Simulation summary

(101) surface of α-cristobalite SiO2 with 4.9 NH2 groups per nm², band of the rock of CH3 bonded to Si (the highest in wavenumber of 3 such; 3 modes per cell) at the reacting site after the step N-H* + SiMe3(NMe2) → N-SiMe3* + HNMe2, 1.6 nm² cell by r²SCAN+rVV10 (remark: one of several forms of this termination; the product may have lower forms) -> assigned motion's contribution to the vibrational band 72 %